DFT results

formula & symmetry & case & functional & remark & result \\
\hline
GaN (gallium(III) nitride) & - & V$_\text{Ga}$-Be$_\text{Ga}$ associate, charge -2, spin 1, about C1 symmetry, nucleus: N with 1 Be at 1.76 Å and 2 Ga at 1.92 to 1.93 Å, with the most spin & PBEsol on HSE06 geometries & - & isotropic ¹⁴N hyperfine coupling a 11.2 MHz; axial ¹⁴N hyperfine coupling b (A∥ = a + 2b) 16.7 MHz; quadrupole coupling eQVzz/h of ¹⁴N 3.42 MHz; net spin on the atom (in its Voronoi cell) 0.744 electrons \\
V$_{2}$AlC (vanadium aluminium carbide) & P6$_{3}$/mmc, hexagonal & gallium diffusion by exchange with a vacancy, occupying the Al lattice site, associated with a missing Al atom & PBEsol on r2SCAN geometries & the same calculation in r2SCAN missed its lab check & activation energy of diffusion at a fixed vacancy concentration 0.73 eV \\
Σ5 (210)[001] symmetric tilt GB in CsCl-type NiAl with Si on Al sites & - & boundary loaded with 1.36 solute atoms per nm² & PBEsol + Landauer transport & the same calculation in r2SCAN missed its lab check on pure metals' clean boundaries; may not be converged & specific resistance added to the clean boundary's 0.030 fΩ m²; specific resistance 0.813 fΩ m²; mean electron reflection probability 45.4 %; Landauer conductance per area 0.5584 ×10¹⁵ S/m² \\
ordered inverse spinel dizinc stannate & P4$_{1}$22, tetragonal & B$_\text{Sn}$ center & r2SCAN meta-GGA & - & distance from the B atom to its nearest neighbour, O (charge +2) 1.46 Å; displacement of the B atom from the lattice site (charge +2) 0.72 Å; distance from the B atom to its nearest neighbour, O (charge 0) 1.39 Å; displacement of the B atom from the lattice site (charge 0) 1.09 Å; distance from the B atom to its nearest neighbour, O (charge -1) 1.38 Å; displacement of the B atom from the lattice site (charge -1) 1.07 Å \\
AuAl$_{2}$ (purple gold) & Fm$\bar{3}$m, cubic & free-standing (110) nanofilm (thickness 0.85 nm), 4-monolayer film, J ∥ [1$\bar{1}$0], 300 K & PBEsol + non-self-consistent spin-orbit coupling on rescaled r2SCAN geometries & not checked against measurements & ballistic conductance per width 6.96 G₀/nm; ballistic conductance per cross-sectional area 0.635 ×10¹⁵ S/m²; ratio to the bulk's ballistic conductance per area 0.954; ratio to the bulk's conductivity (at the same constant relaxation time) 0.680 \\
a single Ru adatom on two layers of pseudomorphic Zn on Cu(100) & - & - & DFT (PBEsol) & not checked against measurements; a lower site may have been missed; the adatom is metastable, as it's lower once it enters or rearranges the surface; it may sink or react before it hops; the adatom is partly embedded, or the surface buckles under it; the added element's arrangement is assumed & barrier for exchange with a surface atom 0.091 eV \\
monoclinic zirconium oxide & - & N$_\text{O}$-Mg$_\text{Zr}$ associate, ground-state configuration in each charge state & HSE06 hybrid DFT & the supercell may bias an open shell's anisotropy; not checked against measurements & slope of the formation energy with tensile biaxial strain in the (001) plane (charge 0) 0 meV/%; slope of the formation energy with tensile strain under uniaxial stress along [100] (charge 0) -34 meV/% \\
CoCl$_{2}$(10$\bar{1}$4) slab with one more CoCl$_{2}$ unit & - & ligand transfer Cl* + Hacac → acac* + HCl, which hands acac to the added Co atom (originally bonded to 4 Cl), surface area of 1.49 nm² per cell & transition-state theory on RPBE//r2SCAN+rVV10 & r2SCAN+rVV10 missed its lab check on barriers; a higher saddle may lie on the way & log10 of the rate of crossing the barrier in s⁻¹ (from the gas at 1 Torr, per free site, 250 °C) -4.4; log10 of the rate of crossing the barrier in s⁻¹ (from the gas at 1 Torr, per free site, 350 °C) -3.8; log10 of the rate constant of crossing the barrier in s⁻¹ (from the adsorbed state, 150 °C) 4.5; log10 of the rate constant of crossing the barrier in s⁻¹ (from the adsorbed state, 250 °C) 6.0; log10 of the rate constant of crossing the barrier in s⁻¹ (from the adsorbed state, 350 °C) 7.0 \\